DFT results

Formula & Space group & Case & Method & Remark & ΔE$_{sub}$ [eV] \\
\hline
ordered In$_{0.5}$Al$_{0.5}$Sb & R3m & Al-site Ge, 1 out of 7 & PET-MAD-S 1.6 (machine-learned potential) & - & 0.98 \\
Bi$_2$Ge$_3$O$_9$ & P6$_3$/m & Ge-site B, 1 out of 6 & r²SCAN & - & 0.23 \\
PtZn$_3$ & Pmmn & Pt-site Co, 1 out of 8 & N12 & doubtful: it includes the strain energy of another functional's geometry & 1.29 \\
Zr$_3$TiVGe$_3$ & P$\bar{3}$1m & Ge-site As, 1 out of 12 & r²SCAN & - & -0.59 \\
wurtzite aluminium nitride & - & N-site Se, 1 out of 24 & LDA & doubtful: it includes the strain energy of another functional's geometry & 6.58 \\
GaAl3B2As6 & P3m1 & Sn substituting for As (site 6 of 6), 1 in 18 & PBEsol & - & 1.76 \\
AgBiSBr$_2$ & Cmcm & S-site As, 1 out of 6 & LDA & doubtful: it includes the strain energy of another functional's geometry & 1.32 \\
Fe$_2$O$_3$ (diiron trioxide) & R$\bar{3}$c & Fe-site Te, 1 out of 16 & PBEsol & doubtful: the cells may be in different spin or electronic states, so their differences needn't come from the stated change & 4.82 \\
Pd$_5$Au$_4$Ag$_2$ & P$\bar{1}$ & Ag-site Pt, 1 out of 6 & HSE06 & doubtful: it includes the strain energy of another functional's geometry & 0.48 \\
WRuNi$_2$ & I$\bar{4}$m2 & Ru-site Au, 1 out of 8 & HSE06 & doubtful: it includes the strain energy of another functional's geometry & 0.71 \\
Ba$_2$As & Pnma & As-site Si, 1 out of 8 & r²SCAN & - & 1.78 \\
ordered ZnSe$_{0.75}$Te$_{0.25}$ & Pmm2 & Te-site I, 1 out of 4 & HSE06+D3(BJ) & doubtful: it includes the strain energy of another functional's geometry & 0.78 \\
PtPd$_9$Sn$_2$ & P4/mmm & Sn-site Bi, 1 out of 4 & PET-OMat-S (machine-learned potential) & - & 1.04 \\
Sc3InN4 & Pmmn & Ti substituting for Sc (site 2 of 3), 1 in 12 & LDA & doubtful: it includes the strain energy of another functional's geometry & 0.66 \\
ZnIn$_2$Se$_4$ (zinc indium selenide) & - & Zn-site Li in a sheet, 1 out of 4 & PBEsol & - & 0.44 \\
ordered Ta$_{0.5}$Nb$_{0.5}$MoS$_4$ & Pmm2 & Nb-site Bi, 1 out of 4 & MACE-MPA-0 (machine-learned potential) & doubtful: it includes the strain energy of another functional's geometry & 5.06 \\
Nb$_5$Se$_4$ & I4/m & Nb-site W (12-fold site), 1 out of 15 & rev-vdW-DF2 & doubtful: it includes the strain energy of another functional's geometry & 1.14 \\
Sc4Os7Ge6 & Im-3m & Mg substituting for Sc, 1 in 8 & MACE-MPA-0 (machine-learned potential) & - & 1.76 \\
Mg$_2$Cu$_3$Ge & R$\bar{3}$m & Ge-site As, 1 out of 4 & vdW-DF-cx & doubtful: it includes the strain energy of another functional's geometry & 0.18 \\
ZrTi$_2$Pt$_3$Si$_3$ & P3m1 & Si-site Ga (site 1 of 3), 1 out of 12 & HSE06 & doubtful: it includes the strain energy of another functional's geometry & 1.04 \\
Ca4IrO6 & R-3c & Rh substituting for Ir, 1 in 4 & PET-OMat-S (machine-learned potential) & - & -0.40 \\
RbCuC$_2$ & P4$_2$/mmc & C-site Ge, 1 out of 16 & HSE06 & doubtful: it includes the strain energy of another functional's geometry & 2.50 \\
B11 TiAu & P4/nmm & Au-site Sc, 1 out of 16 & PET-OMAD-S (machine-learned potential) & - & 0.88 \\
15R-carborundum & - & Si-site Ge (site 5 of 5), 1 out of 35 & PBEsol & doubtful: the cell isn't fully relaxed & 1.32 \\